Calculated properties

compound; case; method; remark; oxygen-17 quadrupolar coupling C_Q [MHz]
glassy InGaZnO₄; "O atom (bonded to 4 Zn; 3.42 Å from the defect) at an O vacancy (charge +2; the missing O was bonded to 2 Ga and 1 Zn; nearest metals Ga at 2.1 Å, Zn at 2.2 Å, Ga at 2.6 Å, Zn at 3.0 Å and In at 3.2 Å)"; HSE06 on r2SCAN geometries; "such values missed their lab check; a learned potential made the glass"; 2.39